First-principles data

Calculations on Li11Mg2N5 (space group P63/mmc) with the study of doping limits (r²SCAN, against HSE06's band edges) yield a Fermi-level limit for hole doping, measured upward from the top of the valence band of 1.25 eV, an n-type pinning energy below the CBM of 1.63 eV and a min(n-type doping limit below CBM, p-type doping limit above VBM) of 1.25 eV.